Compound	System	Method	Remark	Nearest-neighbour P–Ni spacing (minimum) [Å]	Nearest-neighbour P–Al spacing (minimum) [Å]	net atomic charge of the P solute from Bader analysis [e]	Δδn (normal expansion, relative to clean GB) [Å]
substitutional P on the Ni site at the Σ5(210)[001] symmetric tilt grain boundary of CsCl-type NiAl	solute coverage of 5.45 nm⁻²	r2SCAN meta-GGA	the solute changed the boundary's structure	2.18	2.31	-1.51	0.35